hybrid DFT (HSE06) predicts that a S–N defect pair (SO–NO) in wurtzite ZnO in P63mc, hexagonal (most favourable atomic arrangement for each defect charge) (remark: its two charges lie on unlike sites or axes; not checked against measurements) has a trap level Et − Ev (0/−1) of 1.67 eV, a rate of change with pressure of ET − EV for the (0/-1) level of 0 meV/GPa and a d[EC − ε(0/-1)]/dP of 16 meV/GPa. rev-vdW-DF2//r2SCAN+rVV10 gives the ligand transfer F* + GaCl3 → Cl* + GaFCl2, which hands Cl to a top Si atom (originally bonded to 3 O and 1 F) on amorphous SiO2 film surface carrying 4.1 fluorine atoms per nm² (1.45 nm^2 surface supercell) (remark: r2SCAN+rVV10 missed its lab check on barriers; one patch of a glass that a learned potential made; the surface is metastable, as it has a lower form) an Ea from the adsorbed state of 1.19 eV, a transition state energy with respect to the separated reactants of 0.66 eV, a reverse activation barrier relative to the adsorbed products of 0.48 eV and an overall energy barrier, desorption included (largest energy rise from any state to any later state) of 1.40 eV. DFT (r2SCAN) gives a Zn atom (bonded to 4 O; 2.49 Å from the defect) at an O vacancy holding two H (charge +2; as one H on metal and a hydroxyl; the missing O was bonded to 2 In and 2 Zn; nearest metals In at 1.9 Å, Zn at 2.1 Å, Zn at 2.2 Å, Ga at 3.1 Å and In at 3.2 Å) in amorphous phase of In-Ga-Zn-O with 1:1:4 cation stoichiometry (remark: such values missed their lab check; a learned potential made the glass) a ⁶⁷Zn NMR quadrupolar coupling parameter C_Q of 18.9 MHz and a ηQ of 0.59. B3LYP-D4/C-PCM predicts that the first transition state in the aqueous cleavage of the Ge-Ge bond of GeH3-GeH3 (a cluster model of germanium) by OH⁻ with N(CH3)4⁺ (3 further explicit waters, etchant at 1 mol/L, its parts already together, direct path with no adduct; at this point: Ge-O forms, Ge-Ge breaks and H transfer) has a distance between the central Ge and the leaving Ge of 2.950 Å, an absolute value of the imaginary frequency of 32 cm⁻¹, a length of the partially formed Ge-O bond of 1.962 Å and a ∠(forming bond, bond to LG) of 179 deg. rev-vdW-DF2 predicts that Ni(CH2CHCH2)2* decomposition to Ni(CH2CHCH2)(CH2CHCH)* + H* over Ni/Si-terminated NiSi(111) with 2.6 atoms/nm² of predeposited silicon (cell cross-section 1.16 nm^2) (remark: the barrier may be too low, as DFT didn't follow the whole path) has a breaking C-H bond distance at the TS of 1.64 Å, a rigid-slab imaginary frequency at the first-order saddle point, given as a positive number of 798 cm⁻¹, a transition-state net Bader charge of the adsorbate of -0.55 e and a zero-point energy correction to the forward activation energy of -0.13 eV. DFT (LDA) gives Sr4Ti3O10 in the Ruddlesden-Popper structure with lanthanum on strontium sites and scandium on titanium sites (2 La and 2 Sc in 2 formula units) (lowest-energy arrangement among those sampled, no residual stress, space group P1, a ≤ b on the ideal RP lattice, single domain, 0 K, constant-strain conditions) (remark: the same calculation in r2SCAN+rVV10 missed its lab check; the Ruddlesden-Popper cell can't hold tilts that may lower it) an average total (electronic + ionic) dielectric constant of 58.8, a static dielectric constant along a of 78.5, a static dielectric constant along b of 73.0 and a static dielectric constant along c of 24.9. RPBE on rescaled r2SCAN geometries predicts that one bromine atom captured by a single vacancy in cubic Pd in Fm-3m, cubic (Br coordinated by 12 Pd) (remark: not checked against measurements; run without spin, though r2SCAN would give the crystal moments; the small cell strains the interstitial, raising its energy) has a binding energy Eb between the vacancy and the Br interstitial (zero-point vibrations omitted, positive if binding is favourable) of 3.60 eV and an Eb(Br–vacancy) for interstitial Br (positive = bound, incl. r²SCAN ZPE) of 3.64 eV. transition-state theory on r2SCAN+rVV10 predicts that the reaction F* + H* → HF(g) (recombinative desorption) at an adatom and the nearest rest atom (Ge-F and Ge-H) on otherwise clean Si(111)-2×2 with adatoms (1.54 nm² cell) (remark: this method missed its lab check on barriers) has a log k (base 10, s⁻¹), 400 °C of 0.6, a log k (base 10, s⁻¹), 600 °C of 3.6, a log k (base 10, s⁻¹), 800 °C of 5.4 and a log k (base 10, s⁻¹), 1000 °C of 6.7. HSE06 on r2SCAN+rVV10 geometries predicts that polar orthorhombic (Pca21) ZrO2 with Lu on 6.25% of the cation sites and compensating vacancies on 1.56% of the O sites ((001) film at 0% biaxial strain, one quasi-random Zr30Lu2O63 cell, uniform polarization reversal with oxygen crossing the cation planes, through Pbcm) (remark: not checked against measurements) has a polarization reversal barrier of 171.2 meV per formula unit. RPBE ΔSCF on r2SCAN+rVV10 geometries predicts that a C atom (in C8H23HfN4; bonded to 2 H and N, and to 3 W of the surface) of reacted Hf(NMe2)4 (split into C8H23HfN4 (on W) and H (on W)) on adsorbate-free W (110) facet (adsorption density 0.88 nm⁻²) (remark: not checked against measurements; other products may be lower) has a core-level C 1s binding-energy shift (relative to C bonded to 3 H and N in gaseous Hf(NMe2)4, a mean over 8 such atoms, after adding the adsorbate-free surface's work function) of -0.69 eV. harmonic transition-state theory on optB88-vdW//rev-vdW-DF2 predicts that Si2H6(ads) → SiH3SiH2(ads) + H(ads) on Mo3Si(110) (Si termination, O precoverage 17.0 nm⁻²) (cell cross-section 1.35 nm^2) (remark: the same calculation in rev-vdW-DF2 missed its lab check on clean surfaces' barriers; the layer has a lower arrangement that the search missed; the barrier may be too high, as the path starts above the reactants' lowest state; the surface itself rearranges; counts from the reactant's rearranged layer; the top may be too high, as its layer is in a higher form than the reactant's; the search may have missed a lower arrangement of the layer; may include a further rebuilding of the surface) has a base-10 logarithm of the reaction probability per incident gas molecule at 300 °C, if not blocked by the layer of -36.4. DFT (r2SCAN) gives Sc migration by the vacancy mechanism in Au in Fm-3m (on Au's site, paired with a vacancy of Au) a Bader charge of Sc in the lowest-energy configuration of 1.74 e, a local magnetic moment on Sc in the most stable configuration of 0 μB, a relaxation volume Ω_rel of the lowest-energy state of -5.1 Å3 and a closest Sc-Au contact in the lowest-energy structure of 2.88 Å. rev-vdW-DF2 predicts that the reaction Ir(EtCp)(cod)* + O* → Ir(cod)* + cyclo[C(CH2CH3)(O)CHCHCHCH]* on Ir(211) (cod: 1,5-cyclooctadiene) (remark: this method puts whole depositions too far uphill; an adsorbate's ring lies on the surface, and has nearly left its metal) has an energy change of the surface reaction, each species adsorbed on its own of -0.74 eV. PBEsol ΔSCF on r2SCAN+rVV10 geometries gives an F atom (in F4Mo; bonded to Mo; F-Mo 1.82 Å) of reacted MoF6 (split into F3Mo (on N) and 3 × F (on Si)) on clean (0001) surface of β-Si3N4 (adsorption density 0.67 nm⁻²) (remark: its lab check passed, but had no case like this; the surface is metastable, as it has a lower form; other products may be lower; less sure, as electrons probably drifted into a level that the hole pulls down) a F 1s binding energy (referenced to the vacuum level of the adsorbate-free surface, calibrated to one measured line) of 691.75 eV. DFT (r2SCAN) predicts that vanadium (V, which isn't a vacancy) on Al's site in ScAl7N8 in Cm (an ordered alloy, on the 2a site with 4 N neighbours at a mean 1.91 Å) has an unpaired electron count at charge +2 of 0.0, an unpaired electron count at charge +1 of 1, an unpaired electron count at charge 0 of 2, an unpaired electron count at charge -1 of 3, an unpaired electron count at charge -2 of 4 and a V local moment for q = +1 (PAW sphere) of 0.97 μB. r2SCAN+rVV10 predicts that the etch step (*Si)CH3 → *SiH + CH2(g) (CH2 leaving; once the site has reacted with 2 H2) on hydrogen-terminated 4H-SiC(000-1) with one C-H bond per top-layer C atom (supercell cross-section 0.98 nm²) (remark: on the hexagonally stacked one of this polytype's two terraces) has a pre-reaction highest occupied energy level of the slab with respect to vacuum of -4.30 eV and a pre-reaction lowest unoccupied energy level of the slab with respect to vacuum of -1.42 eV.